Na2MgSiTe4 (space group I-42m) / TASK / electron band mass: 0.39 m_0